Calculated properties

Formula, Space group, System, Method, Remark, "Equilibrium activation energy Q for diffusion via Nb vacancies in the Nb-rich limit, measured from its lowest-energy site [eV]", "N-rich equilibrium activation enthalpy of diffusion via V_Nb, with its most stable site as the zero of energy [eV]"
Nb2N, P-31m, "dissolved Cr, rich limits set by the pure elements or spontaneous vacancies, ignoring other compounds", optB86b-vdW on r2SCAN geometries, the same calculation in r2SCAN missed its lab check, 5.76, 4.19